Calculated properties

r2SCANh run on Y11AgTa4O28 (space group P2) finished: computed SOC-corrected band gap = 1.44 eV, ρ = 6.44 g cm⁻³, decomposition energy (negative if stable) = 42 meV/atom
PBEsol run on SrCoAl4 (space group Pmma), (001) surface plane, no spin finished: work function φ = 2.6 eV
r2SCAN run on FeNiPt (space group Cmcm) finished: net magnetization = 1.5 μ_B/atom
r2SCAN run on Ag6SnF12 (space group R-3) finished: ρ = 5.74 g cm⁻³, decomposition energy (negative if stable) = 5 meV/atom, cohesive energy E_c = 3.25 eV atom⁻¹, density of states at the Fermi energy = 0.44 per eV per atom
r2SCAN run on Ca2TbAu2As2 (space group R-3m), (01-15) surface plane finished: surface formation energy = 0.5 J m⁻²
r2SCAN run on Pt4CuAl (space group P2_1/m) finished: atomic volume = 14 Å³ per atom
r2SCAN run on Zr3Si4Se (space group I-4m2) finished: E_f = -0.9 eV atom⁻¹
r2SCAN run on CuAl2-type FeSn2, (101) surface plane, slab: large finished: energy of hydrogen adsorption with the regularized-restored SCAN (r²SCAN) functional = 0.09 eV, DFT-r2SCAN CO adsorption energy = -1.41 eV, r2SCAN adsorption energy of H relative to that of CO = 1.50 eV
HSE06 run on FrLi3Al8Sb4Te8 (space group I-4m2) finished: computed band gap = 1.9 eV
r2SCAN run on Na3AgAl4O8 (space group P-4), (100) surface finished: surface formation energy = 1.6 J m⁻²
r2SCAN run on Y4HfNb2O12 (space group C2/m), neutral v_Nb defect, Nb-rich finished: formation energy = 3.2 eV
r2SCAN run on ScHfZrFe5Co (space group P-3m1) finished: atomic volume = 15 Å³ per atom
r2SCAN run on Nb2FeAl3 (space group Cmcm) finished: E_f = -0.4 eV atom⁻¹
r2SCAN run on LiSc2Ti2N5 (space group P4_1) finished: bulk modulus B_0 = 193 GPa
r2SCAN run on GaCrO3 (space group C2/m), (100) surface plane finished: IP = 5.4 eV
r2SCAN run on Sn6Sb4OTe (space group Cm), (131) surface plane (remark: on the O side of (131), O next to Sn, H to O) finished: activation barrier E_a for H2O(ads) dissociation calculated with the r2SCAN functional = 0.07 eV, transition-state energy E_TS for dissociative adsorption of H2O (r²SCAN) = -0.27 eV, r2SCAN energy of H2O fragments coadsorbed on neighboring sites = -0.37 eV
r2SCAN+rVV10 run on Pb2PtSn3O12 (space group Cmmm) finished: atomic volume = 12 Å³ per atom
r2SCAN+rVV10 run on Ge2Te2Se (space group Cmc2_1), (150) surface plane finished: work function φ = 5.1 eV
r2SCAN+rVV10 run on Sc3Zr6GaGe7Te (space group Pmmn) finished: ρ = 6.59 g cm⁻³, decomposition energy (negative if stable) = 38 meV/atom, cohesive energy E_c = 5.52 eV atom⁻¹, density of states at the Fermi energy = 0.45 per eV per atom
r2SCAN run on W35C37 (space group P-6m2), (21-30) surface finished: surface formation energy = 3.9 J m⁻²
r2SCAN run on Na2Pt2B (space group P4/mbm) finished: E_f = -0.4 eV atom⁻¹
r2SCAN+rVV10 run on GdBi11Ge12Te36 (space group P3) finished: shear modulus G = 13 GPa, Young's modulus of elasticity = 34 GPa
HSE06 run on alpha-Ge finished: computed smallest valence-to-conduction band separation at the same k-point = 0.87 eV
r2SCAN run on Ru3Ir (space group P63/mmc) finished: shear modulus G = 199 GPa, Young's modulus of elasticity = 503 GPa